Formula, Symmetry, System, measured, Theory, Remark, Result
ScSbSTe2, No. 160, -, -, PET-OMat-S+D3(BJ) (machine-learned potential), -, bulk elastic modulus 39 GPa
Ga2AlSb3, Cm, -, -, DFT-PBE, -, mean distance d_avg of the 4 nearest atoms from the Sb site 2.694 angstrom
HfSiC2, No. 186, +1.6% biaxial strain in the (0001) plane, -, PET-MAD-S 1.6 (machine-learned potential), -, E_strained − E_unstrained 6.631 meV atom⁻¹; average in-plane stress (tensile positive) 4.936 GPa
ZrTe2, No. 164, on the lattice of PtTe2, -, PBE+D3(BJ), -, average distance from each atom to its closest neighbor 2.772 angstrom; mean distance d_avg of the 6 nearest atoms from the Zr site 2.772 angstrom
Hg2ZnSe3, C2, -, -, r2SCAN+D3(BJ), -, hole effective mass mh* harmonically averaged over directions 1.058 m₀
In5P4As, Imm2, -1.5% uniaxial strain along [010], -, SevenNet-l3i5 (machine-learned potential), -, V/N 27 Å^3/atom
BiAsSe2Te, -, "sheet, +2% biaxial strain in its plane", -, TPSS, doubtful, hole effective mass mh* harmonically averaged over directions 0.700 m₀
L21 Zn2AgAu, -, +1.6% biaxial strain in the (001) plane, -, BLYP, -, density of electronic states g(E) within roughly 0.2 eV on either side of the Fermi level 0.269 states/eV per atom; Fermi velocity averaged over the Fermi surface 13.50 10⁵ m/s; average in-plane stress (tensile positive) -0.145 GPa
GeSiCS, -, sheet, -, DFT-HSE06, -, theoretical band-gap energy 1.0 eV
wurtzite CdTe, No. 186, -, "CdTe (F-43m): shear modulus 14.2 GPa, Young's modulus 36.5 GPa (polycrystal, 298 K, hot-pressed)", PET-OMat-S (machine-learned potential), -, G_Hill 12.80 GPa; modulus of elasticity (Hill average) 33.91 GPa; second-order elastic constant C11 50.97 GPa; second-order elastic constant C12 26.75 GPa; second-order elastic constant C13 19.30 GPa; second-order elastic constant C33 57.92 GPa
ordered Ga0.5Al0.5As, No. 46, -, -, DFT-PBE, doubtful: it includes the strain energy of another functional's geometry, energy relative to the R3m ordering 0.408 meV atom⁻¹
rutile TiO2, -, -1.2% biaxial strain in the (110) plane, "unstrained TiO2 (rutile, P42/mnm): smallest direct gap 3.2 eV", HSEsol, -, theoretical Eg^dir 3.262 eV